ZnO, Be migration by the vacancy mechanism, wurtzite, on Zn's site, paired with a vacancy of Zn, charge -2 / CCSD(T) embedded in RPA+ (remark: this method missed its lab check) / migration barrier in all three dimensions: 1.71 eV
Sc2O3, O migration by the vacancy mechanism, bixbyite, charge +2 / r²SCAN (remark: not checked against measurements) / migration energy for a next-nearest-neighbour jump of 2.74 Å: 1.18 eV
rutile SnO2, Sn vacancy diffusion, 4- charge state / RPA+ on HSE06's orbitals (remark: In 72 sites r2SCAN's value is 3.32 eV, so it may not be converged with the cell's size; r2SCAN's value in the smaller cell, where this and the later corrections are taken, differs from the larger cell's by 0.36 eV; not checked against measurements) / migration energy for a next-nearest-neighbour jump of 3.73 Å: 3.07 eV
Al2O3, Si migration by the interstitial mechanism, corundum, charge 0 / CCSD(T) embedded in RPA+ (remark: this method missed its lab check) / hopping barrier within the (0 0 1) plane: 2.16 eV
InP, Au migration by the interstitial mechanism, zinc-blende, charge +1 / HSE / migration barrier in all three dimensions: 0.65 eV
ordered ferroelectric Hf0.5Zr0.5O2, migration of the Fe interstitial, 3+ charge state, unpaired electrons: 1 / r²SCAN (remark: If the spin changes on the way, to 3 unpaired electrons, the barrier in r2SCAN in the smaller cell could be as low as 2.37 eV; If the spin changes on the way, to 5 unpaired electrons, the barrier in r2SCAN could be as low as 2.23 eV; If the spin changes on the way, to 5 unpaired electrons, the barrier in HSE06 could be as low as 2.06 eV; this method missed its lab check) / migration barrier along [1 0 0]: 3.12 eV
GeO2 in P42/mnm, Fe migration by the interstitial mechanism, rutile, charge +2 / r²SCAN (remark: At the highest saddle the closed shell isn't the lowest electronic state; If the spin changes on the way, to 4 unpaired electrons, the barrier in r2SCAN could be as low as 0.62 eV; If the spin changes on the way, to 2 unpaired electrons, the barrier in r2SCAN in the smaller cell could be as low as 1.18 eV) / migration barrier along [0 0 1]: 2.79 eV / Em (3D, upper bound): 3.02 eV
diamond-cubic C, migration of the As interstitial, 1- charge state / HSE (remark: The program warned of excitonic_instability at the lowest form or on the highest hop, so an electronic state may not be the lowest; At the highest saddle the closed shell isn't the lowest electronic state; If the spin changes on the way, to 2 unpaired electrons, the barrier in r2SCAN could be as low as 7.31 eV; If the spin changes on the way, to 2 unpaired electrons, the barrier in HSE06 could be as low as 7.57 eV; r2SCAN's value in the smaller cell, where this and the later corrections are taken, differs from the larger cell's by 0.47 eV) / migration barrier in all three dimensions: 8.18 eV
In2O3, Fe migration by the interstitial mechanism, bixbyite, charge +2, unpaired electrons: 4 / r²SCAN (remark: this method missed its lab check) / migration barrier in all three dimensions: 0.70 eV
monoclinic HfO2, O vacancy diffusion, 2+ charge state / CCSD(T) embedded in RPA+ (remark: not checked against measurements) / migration energy for a next-nearest-neighbour jump of 2.57 Å: 0.38 eV
AlAs, migration of the Sb interstitial, 1+ charge state / r²SCAN / migration barrier in all three dimensions: 0.94 eV
CuSe2 in Pa-3, Cu migration by the interstitial mechanism, path: the easiest / r2SCAN on a learned potential's paths / diffusion energy barrier: 0.17 eV
ilmenite-type CuVO3 in R-3, Cu migration by the interstitial mechanism, charge: 1, path: the easiest / r2SCAN on a learned potential's paths / diffusion energy barrier: 0.05 eV
4H-SiC, migration of the N interstitial, 1- charge state / HSE / barrier to migration along the (0 0 1) plane: 2.68 eV
GaSb, migration of the Br interstitial, 1+ charge state / RPA+ on HSE06's orbitals (remark: The final single points moved r2SCAN's barrier by -0.14 eV, so it depends on the k-points, or on which electronic state a run finds; not checked against measurements) / migration barrier in all three dimensions: 1.18 eV
ZnTe, migration of the O interstitial, neutral charge state / HSE / energy barrier for three-dimensional migration: 1.02 eV